DFT results

- Sr₃(AsO₄)₂ (strontium arsenate) [No. 166]: r2SCAN+rVV10 magnetic moment 0.00 μB per atom
- Sc₃Se₂S [No. 71]: DFT-r2SCAN magnetic moment 0.00 μB per atom